Task: estimate the r2SCAN meta-GGA result for Cu10PtCo (space group C2/m).
Answer: DOS near E_F (about ±0.4 eV) 0.338 states/eV per atom, spin polarization near the Fermi level -12.71 % and maximum local spin moment 1.905 Bohr magnetons

Task: estimate the optB86b-vdW result for ZnAlSn6Ca4 (space group P1).
Answer: DOS near E_F (about ±0.4 eV) 0.475 states/eV per atom